First-principles data

compound & system & functional & remark & C_Q(⁶⁷Zn) [MHz] \\
\hline
non-crystalline In-Zn oxide of metal composition In:Zn = 1:3 & Zn atom (bonded to 4 O; 3.86 Å from the defect) at an O vacancy holding two H (charge +2; as one H on metal and a hydroxyl; the missing O was bonded to 1 In and 3 Zn; nearest metals Zn at 2.0 Å, Zn at 2.3 Å, Zn at 2.4 Å, In at 2.4 Å and Zn at 3.2 Å) & LAK on r2SCAN geometries & such values missed their lab check; a learned potential made the glass & -15.0 \\
amorphous InGaZnO4 of low density (4.75 g/cm³) & Zn atom (bonded to 3 O; to 4 O without the defect; 3.05 Å from the defect) at an O vacancy holding one H (charge -1; as H on metal; the missing O was bonded to 1 In and 3 Zn; nearest metals Zn at 1.7 Å, In at 2.0 Å, Zn at 2.3 Å, Zn at 3.1 Å and Zn at 3.2 Å) & HSE06 on r2SCAN geometries & such values missed their lab check; a learned potential made the glass; it may ionize in a larger cell; metals trap two of the electrons, and in HSE06 such forms are almost never as stable as charge +1 & 49.8 \\